SrAg2GaGe (I4mm), neutral V_Ag, 25-atom cell by r2SCAN meta-GGA → near-Fermi-level density of states (DOS, window half-width ≈ 0.4 eV) 0.411 states/eV per atom
TiHf4NbC6 (P3m1), V substituting for Hf (site 1 of 4), 1 in 16 by r2SCAN meta-GGA → near-Fermi-level density of states (DOS, window half-width ≈ 0.4 eV) 0.204 states/eV per atom
Nb5Se4 (I4/m) by rev-vdW-DF2 (remark: doubtful: the average over energy may be far from the value at the Fermi level itself, and can even change the other way) → near-Fermi-level density of states (DOS, window half-width ≈ 0.4 eV) 0.577 states/eV per atom
Hf5AlSn2 (C2/c) by HISS → near-Fermi-level density of states (DOS, window half-width ≈ 0.4 eV) 0.586 states/eV per atom
TiNbWRu (Pmmm), neutral Ru_W, 32-atom cell by HSE06 hybrid DFT → near-Fermi-level density of states (DOS, window half-width ≈ 0.4 eV) 0.450 states/eV per atom
HfTi4NbN6 (P4mm), neutral Ti-on-Nb antisite, 48-atom cell by TM → near-Fermi-level density of states (DOS, window half-width ≈ 0.4 eV) 0.416 states/eV per atom
PtNi3 (Cmmm), Ga_Pt, 1 in 8 by GGA-PBEsol → near-Fermi-level density of states (DOS, window half-width ≈ 0.4 eV) 1.457 states/eV per atom, spin polarisation of the electronic states near the Fermi level -50.56 %, net spin magnetic moment per cell 16.82 Bohr magnetons, maximum spin magnetic moment on a single atom 0.730 Bohr magnetons
MgHfZn11 (P-1) by HISS → near-Fermi-level density of states (DOS, window half-width ≈ 0.4 eV) 0.184 states/eV per atom
Sc3Pd2Ge4 (C2/m), As_Ge (9-fold site), 1 in 12 by DFT-LDA → near-Fermi-level density of states (DOS, window half-width ≈ 0.4 eV) 0.382 states/eV per atom
ScNi4Cd (F-43m), Fe_Ni, 1 in 16 by GGA-PBEsol → near-Fermi-level density of states (DOS, window half-width ≈ 0.4 eV) 0.799 states/eV per atom, spin polarisation of the electronic states near the Fermi level -12.77 %, net spin magnetic moment per cell 3.375 Bohr magnetons, maximum spin magnetic moment on a single atom 2.351 Bohr magnetons
CaIrP (P213), Au_Ir, 1 in 8 by DFT-LDA → near-Fermi-level density of states (DOS, window half-width ≈ 0.4 eV) 0.302 states/eV per atom
Ba3SbO6 (R-3) by DFT-LDA → near-Fermi-level density of states (DOS, window half-width ≈ 0.4 eV) 0.795 states/eV per atom
V3WRu2 (Cmmm) by GGA-PBEsol → near-Fermi-level density of states (DOS, window half-width ≈ 0.4 eV) 0.943 states/eV per atom, G_Hill 121.6 GPa, aggregate Young's modulus Y (VRH) 317.7 GPa, isotropic Poisson ratio (VRH) 0.306, polycrystalline longitudinal sound velocity 6.270 km s⁻¹, polycrystalline shear wave velocity 3.313 km s⁻¹
Hf6IrSb2 (P31m), Bi substituting for Sb, 1 in 6 by GGA-PBEsol → near-Fermi-level density of states (DOS, window half-width ≈ 0.4 eV) 0.626 states/eV per atom
Ag11CuSn3Sb (Pmm2) by vdW-DF2 → near-Fermi-level density of states (DOS, window half-width ≈ 0.4 eV) 0.268 states/eV per atom
Hf2MnFeIr2Al2 (P-4m2) by r2SCAN meta-GGA → near-Fermi-level density of states (DOS, window half-width ≈ 0.4 eV) 0.500 states/eV per atom, spin polarisation of the electronic states near the Fermi level 9.45 %, maximum spin magnetic moment on a single atom 3.886 Bohr magnetons
Hf2ZnC (P63/mmc), Si substituting for C, 1 in 8 by r2SCAN meta-GGA → near-Fermi-level density of states (DOS, window half-width ≈ 0.4 eV) 0.539 states/eV per atom
Hf2ZrIr9 (P4/mmm), Ta_Hf, 1 in 4 by DFT-LDA → near-Fermi-level density of states (DOS, window half-width ≈ 0.4 eV) 0.684 states/eV per atom
W5Mo3 (P4/mmm) by optB88-vdW → near-Fermi-level density of states (DOS, window half-width ≈ 0.4 eV) 0.571 states/eV per atom
Ta3W2Mo (Pm), neutral Mo vacancy, 36-atom cell by GGA-PBEsol → near-Fermi-level density of states (DOS, window half-width ≈ 0.4 eV) 0.795 states/eV per atom
CaIrGaAl (R3m), neutral V_Ga, 52-atom cell by AM05 → near-Fermi-level density of states (DOS, window half-width ≈ 0.4 eV) 0.438 states/eV per atom
Zr5IrGa2 (I4/mmm) by HSE06 hybrid DFT → near-Fermi-level density of states (DOS, window half-width ≈ 0.4 eV) 0.578 states/eV per atom
Hf6TiN7 (R-3m), O_N (site 2 of 4), 4.76% O by rev-vdW-DF2 → near-Fermi-level density of states (DOS, window half-width ≈ 0.4 eV) 0.327 states/eV per atom
Hf2Zr3N4 (P-3m1) by HISS → near-Fermi-level density of states (DOS, window half-width ≈ 0.4 eV) 0.299 states/eV per atom